Crystal; Space group; Theory; Hole mass (harmonic mean over directions) [m_e]
Y5InN6; P2/m; vdW-DF2; 0.457